β-Ga2O3 [C2/m], Al on Ga's site next to Li on Ga's site, charge +1, spin 3/2, on the Ga site with 4 O at a mean 1.84 Å and the Ga site with 6 O at a mean 2.00 Å, about C1 symmetry, nucleus: Li with 4 O at 1.82 to 1.94 Å, part of the defect, 1.94 Å from the atom with the most spin; HSE06 hybrid DFT (remark: the ground state is unsure); smallest-magnitude principal value of the ⁷Li hyperfine tensor -2.46 MHz; A(⁷Li) principal value (middle in magnitude) -2.81 MHz; largest-magnitude principal value of the ⁷Li hyperfine tensor -4.48 MHz
GaN (10-10) slab with every top Ga bonded to one OH and every top N to one H, plus 8.1 adsorbed HF per nm², simulation cell with a 0.99 nm² cross-section parallel to the surface; r²SCAN+rVV10 (remark: a rebuilt layer, which a real surface needn't reach); mean Bader charge per added hydrogen atom bonded to 1 N 0.47 e; mean H-N bond distance for added H coordinated to 1 N 1.026 angstrom
WF6(g) + 3 HCOOH(g) → W(s) + 3 CO2(g) + 6 HF(g); r²SCAN+rVV10//rev-vdW-DF2 (remark: this method missed its lab check, putting depositions too far uphill); electronic contribution to the reaction energy 3.14 eV; ΔG at 200 °C with each gas at 1 bar -0.21 eV; ΔG at 300 °C with each gas at 1 bar -0.86 eV; ΔG at 400 °C with each gas at 1 bar -1.52 eV
HfSiO4 [I41/amd], Al on Si's site next to a vacancy of O, charge +1, atom: Al with 4 O at 1.71 to 1.99 Å, part of the defect; r2SCAN meta-GGA; net Bader charge on Al in the ground state 2.46 e
bilayer of a-HfO2 on top of a-Al2O3, O vacancy (charge +2; 3.1 Å into the amorphous Al2O3 from the interface; nearest its centre are O at 1.2 Å, Al at 1.7 Å and Al at 1.9 Å) in a stack; PBEsol on HSE06 geometries (remark: atoms' shifts narrowly missed their lab check; one small model of the interface; atoms move off their sites; the defect has rebonded away from its first site); defect-induced initial-state O 1s binding-energy shift for one atom 2.7 Å from the defect center (3rd highest value among 3 site types at that distance) 0.34 eV; defect-induced O 1s core-level binding energy shift (initial-state approximation, single atom at 2.7 Å from the defect centre, 2nd highest in value of 3 groups there) 0.71 eV; defect-induced initial-state O 1s binding-energy shift for one atom 2.7 Å from the defect center (highest value among 3 site types at that distance) 1.02 eV; O 1s ΔBE due to the defect (initial state, single atom, r = 2.8 Å from the defect centre) 0.39 eV; Al 2p ΔBE due to the defect (initial state, single atom, r = 2.9 Å from the defect centre) 0.94 eV; O 1s ΔBE due to the defect (initial state, single atom, r = 3.0 Å from the defect centre) 0.32 eV
FeCl2 in its bulk form [C2/m], etch reaction FeCl2(s) + CH4(g) → FeCl(CH3)(g) + HCl(g); HSE06-D3(BJ)//r²SCAN+rVV10 (remark: only r2SCAN+rVV10 has a lab check's verdict); overall reaction energy per removed atom 4.19 eV
the reaction Si3H8* → SiH3SiH2SiH2* + H* on Si-terminated NbSi2(10-12) precovered with 7.8 CH3 per nm², 1.53 nm² cell; harmonic transition-state theory on RPBE//rev-vdW-DF2 (remark: the surface itself rearranges; may include a further rebuilding of the surface; getting through the layer probably has a higher barrier); log₁₀ of the reaction probability per gas-surface collision at 300 °C, without blocking by the layer -14.1
transfer of C6H6 from adsorbed Mo(C6H6) to the Mo(110) surface, leaving a Mo adatom; harmonic transition-state theory on optB88-vdW//rev-vdW-DF2 (remark: the same calculation in rev-vdW-DF2 missed its lab check on barriers; an adsorbate's ring lies on the surface, and has nearly left its metal); log10(kf/s⁻¹) at 200 °C 9.4; log10(kf/s⁻¹) at 300 °C 10.0; log10(kf/s⁻¹) at 400 °C 10.5
rhombohedral MoS2, Au atom occupying a Mo lattice site (Au_{Mo}); r²SCAN+rVV10 with HSE06 band edges; highest stable charge state 1 e
baddeleyite (ZrO2), Cr atom occupying a Zr lattice site (Cr_{Zr}), charge -2, spin 2, about C1 symmetry, nucleus: Cr with 4 O at 1.98 to 2.12 Å, part of the defect and with the most spin; DD-PBE0 on HSE06 geometries; Voronoi atomic spin population ρ 3.697 electrons
fluorinated α-Al2O3(0001) with 10.2 F/nm², reaction Al(CF3COO)2* + F* → Al vacancy + AlF(CF3COO)2(g) at a top Al atom (originally bonded to 3 F and 3 O), with surface reconstruction, 1.37 nm² surface cell; ωB97M-V//r²SCAN+rVV10 (remark: not checked against measurements; the surface has many rebuilt forms, and lower ones may exist); energy change on desorption of the etch product 5.93 eV
InP(111)A-2×2, otherwise clean, reaction H* + H* → H2(g) (recombinative desorption) at two bonded surface atoms (In-H and P-H), cell cross-section 1.80 nm² parallel to the surface; r²SCAN+rVV10; ZPE contribution to the activation energy -0.10 eV; ZPE(separated products) − ZPE(initial state) -0.11 eV
ferroelectric orthorhombic HfO2, Si-Si pair (Si_{Hf}–Si_{Hf}), charge -1, spin 1/2, about C1 symmetry, nucleus: O with 1 Si at 1.65 Å and 2 Hf at 2.19 to 2.21 Å, 1.65 Å from the atom with the most spin; PBEsol on HSE06 geometries (remark: this charge is never the stable one; the electron may be partly the host's own); a_iso(¹⁷O) -69.3 MHz; ¹⁷O anisotropic HFCC A_aniso (A∥ = A_iso + 2A_aniso) -11.5 MHz; ¹⁷O CQ 3.03 MHz; Voronoi atomic spin population ρ 0.073 electrons
TaAs [I41md], free-standing 1.17 nm thick (001) film, 8 atomic layers, unlike faces with the top one Ta-terminated, with 8.4 N atoms/nm² adsorbed in an ordered layer on the top face; RPBE on rescaled r²SCAN geometries (remark: this method missed its lab check on elements' work functions); electron work function W, mean of the top and bottom sides 5.77 eV
gaseous Ru(N2), name: (dinitrogen)ruthenium; G0W0@ωB97X-D3(BJ)//ωB97X-D3(BJ) (remark: not checked against measurements); binding energy of occupied level 1 counted down from the HOMO, degenerate levels counted once 6.7 eV; binding energy of occupied level 2 counted down from the HOMO, degenerate levels counted once 7.1 eV; binding energy of occupied level 3 counted down from the HOMO, degenerate levels counted once 7.4 eV; binding energy of occupied level 4 counted down from the HOMO, degenerate levels counted once 7.7 eV; binding energy of occupied level 5 counted down from the HOMO, degenerate levels counted once 7.9 eV; binding energy of occupied level 6 counted down from the HOMO, degenerate levels counted once 8.4 eV
a free-standing (100) film of 8 cation layers cut from rock salt (Fm-3m) ZnO, 2×2 cell, with 4 H2O taken up on each face per 36 Å² cell; PBEsol on r²SCAN+rVV10 geometries (remark: not checked against measurements; sensitive to the arrangement of H); absolute difference in E_vac between the top and bottom surfaces 0.01 eV
a-In-Zn-O (cation ratio In:Zn = 1:5), Zn atom (bonded to 4 O; 3.58 Å from the defect) at an O vacancy holding one H (charge -1; as H on metal; the missing O was bonded to 2 In and 1 Zn; nearest metals In at 1.7 Å, Zn at 1.8 Å, In at 2.6 Å, Zn at 2.8 Å and In at 3.0 Å); r2SCAN meta-GGA (remark: not checked against measurements; a learned potential made the glass; it may ionize in a larger cell; metals trap two of the electrons, and in HSE06 such forms are almost never as stable as charge +1; without the cell's charged background, about 0.2 eV higher per unit of positive charge; with the core hole its sign may differ); ΔEB(Zn 1s, initial state) with respect to the pristine-film Zn average -0.30 eV; initial-state Zn 1s core-level shift (CLS) from the same atom's binding energy in the pristine structure 0.09 eV
the transition state for diffusion of B into the Si-terminated hexagonal MoSi2(10-11) surface, 1.4 B atoms/nm², between its most stable site on the surface and that up to 2.15 Å deep; rev-vdW-DF2; maximum host-atom displacement Δr_max 1.28 angstrom; host-lattice distortion energy E_dist 1.39 eV
amorphous 3:1:1 indium-gallium-zinc oxide, O atom (bonded to 3 In and 1 Zn; 3.93 Å from the defect) at interstitial H (charge -1; as a hydroxyl; nearest metals Ga at 2.5 Å, In at 2.6 Å, In at 2.7 Å, Zn at 2.8 Å and In at 2.8 Å); HSE06 on r²SCAN geometries (remark: such values missed their lab check; a learned potential made the glass; it may ionize in a larger cell; metals trap two of the electrons, and in HSE06 such forms are almost never as stable as charge +1); ¹⁷O QCC (C_Q) -1.43 MHz
amorphous In-Ga-Zn oxide (In:Ga:Zn = 3:2:1), O atom (bonded to 2 In and 1 Ga; to 2 In and 2 Ga without the defect; 2.15 Å from the defect) at an O vacancy (charge +2; the missing O was bonded to 1 In and 2 Ga; nearest metals In at 2.2 Å, Ga at 2.4 Å, Ga at 3.2 Å, In at 3.7 Å and Ga at 3.8 Å); HSE06 on r²SCAN geometries (remark: such values missed their lab check; a learned potential made the glass); ¹⁷O QCC (C_Q) 3.71 MHz
4H-SiC(11-20), originally bare, with an adsorbed HF density of 3.7 nm⁻², removal of one surface atom as SiF(g), simulation cell with a 1.07 nm² cross-section parallel to the surface; RPBE//r²SCAN+rVV10 (remark: not checked against measurements; an upper bound); energy of removal at the most favourable site found, using surface ligands where any are needed 8.13 eV
SiHCl3* dissociation into SiCl3* and H* on Si-terminated Mo3Si(110) with 11.8 preadsorbed N atoms per nm², 1.35 nm² of surface per periodic cell; harmonic transition-state theory on r²SCAN+rVV10//rev-vdW-DF2 (remark: the same calculation in rev-vdW-DF2 missed its lab check on clean surfaces' barriers; the layer has a lower arrangement that the search missed; the surface itself rearranges; counts from the reactant's rearranged layer; may include a further rebuilding of the surface); log₁₀ of the reaction probability per gas-surface collision at 300 °C, without blocking by the layer -4.0
Mg-segregated Ru(0001)/α-quartz SiO2(0001) coincidence interface, O-terminated, on the most strongly compressed Ru site, 0.82 nm²/solute, 13:4 matched surface cells, rotated 13.9°, SiO2 strained by -0.9%/-0.9%; r2SCAN meta-GGA (remark: not checked against measurements; an idealized interface, with no sites tried inside the SiO2; a lower, rearranged form isn't counted; the solute relaxes over 1 Å off that site); segregation energy from substitutional solution in bulk ruthenium (negative when the solute is bound) -2.03 eV
amorphous 1:1:2 indium-gallium-zinc oxide, In atom (bonded to 5 O; 3.61 Å from the defect) at interstitial H (charge -1; as H on metal; nearest metals Ga at 1.7 Å, In at 1.9 Å, Zn at 2.8 Å, Zn at 2.9 Å and Zn at 3.2 Å); r2SCAN meta-GGA (remark: not checked against measurements; a learned potential made the glass; usually not the lowest form at this charge; without the cell's charged background, about 0.2 eV higher per unit of positive charge; with the core hole its sign may differ); ΔEB(In 1s, initial state) with respect to the pristine-film In average -0.05 eV; initial-state In 1s core-level shift (CLS) from the same atom's binding energy in the pristine structure -0.03 eV
hexagonal Ti3SiC2 [P6_3/mmc, no. 194], vacancy-mediated In diffusion, substituting for Si, as a complex with a vacant Si site; optB86b-vdW on r²SCAN geometries (remark: not checked against measurements; activation energies built on it missed their lab check); migration barrier within the (001) plane 0.90 eV; highest saddle-point energy for solute jumps, relative to the most stable solute–vacancy pair 0.90 eV
Rh [Fm-3m], randomly placed In atoms on Rh sites, 2.9 per 100 lattice sites, atoms at rest, averaged over directions; PBEsol + Kubo-Greenwood; residual electrical resistivity 9.9 uOhm cm; ρ_res/c (c = defect concentration) 3.4 μΩ cm per % of sites
a Si vacancy near the interface of SiO2 on 4H-SiC(1-100), 0.2 Å into the 4H-SiC from interface 2, at a site bonded to 3 C + 1 O; TASK (remark: one site in one model; the same calculation in HSE06 missed its lab check); Hubbard U of the defect level, U_eff, with q = -3 as the middle charge state 0.62 eV
Si-Si cleavage by OH⁻(aq) in silicon modeled as the SiH3-SiH3 cluster, associative path, 1 extra explicit water, 1 M etchant; PBE0-D3(BJ)/SMD//B3LYP-D4 (remark: this method missed its lab check; with so few waters the barrier may be far off); largest free energy barrier at 25 °C measured from the reactants or any preceding minimum 37.8 kJ/mol; log10 of the Eyring rate constant per bond (s⁻¹) at 25 °C and 1 M etchant 6.2
gaseous RhCp(vtms)⁻, doublet, rearranged, anion of: (cyclopentadienyl)(vinyltrimethylsilane)rhodium; ωB97X-D3(BJ); Hirshfeld charge of the rhodium atom 0.20 e; integrated spin density on the Rh atom (Hirshfeld partitioning) 0.81
clean (0001) surface of β-Si3N4, Si atom (in H2ISi; bonded to 2 H and I, and to N of the surface) of reacted SiH2I2 (split into H2ISi (on N and Si) and I (on Si)), adsorbed at an areal density of 0.67/nm²; r²SCAN+rVV10 (remark: the surface is metastable, as it has a lower form; other products may be lower); shortest Si–H bond 1.46 angstrom; maximum bond distance r_max(Si–H) 1.47 angstrom; Si–I bond length 2.52 angstrom; adsorbate–surface Si–N bond length 1.72 angstrom; Δz above the uppermost heavy atom of the adsorbate-free surface 1.2 angstrom
aqueous cleavage of the Si-O bond of Si(SiH3)3-OH (a cluster model of silicon) by acid hydrolysis with H3O⁺, associative attack at 1 molar etchant, with 3 more water molecules included explicitly; r²SCAN-D4/SMD//B3LYP-D4 (remark: this method missed its lab check; no saddle was found, so a constrained structure stands in for it; probably too high, as the hydronium must stay beside the bond); Gibbs free energy of TS2 (Si–O bond cleavage) relative to the separated reactants at 25 °C 81.0 kJ/mol
AlN, Re atom occupying an Al lattice site (Re_{Al}), charge +4, atom: Al with 4 N at 1.85 to 2.07 Å, 3.2 Å from the defect; r2SCAN meta-GGA; net Bader charge on Al in the ground state 2.39 e; change in Al Bader charge relative to the perfect crystal -0.01 e